Calculated properties

amorphous HfO2 film surface with an areal OH density of 6.7/nm², reaction [C3H4F3S]* + Hf(NMe2)4 → NMe2* + [C3H4F3S]Hf(NMe2)3 (Hf(NMe2)4 = tetrakis(dimethylamido)hafnium) at a full inhibitor layer of CF3C2H4SH (bound by CF3C2H4SH + OH* → C3H4SF3* + H2O; 3.3 per nm²), lateral cell area 1.19 nm², under 10 Pa of gas / transition-state theory on rev-vdW-DF2//r2SCAN+rVV10 (remark: not checked against measurements; from a constrained structure, not a true saddle; one patch of a glass that a learned potential made; with estimated vibrations) / log10 of the net rate per site in s⁻¹, ignoring competing reactions (150 °C) -23.7 / log10 of the net rate per site in s⁻¹, ignoring competing reactions (250 °C) -20.7 / log10 of the net rate per site in s⁻¹, ignoring competing reactions (350 °C) -18.7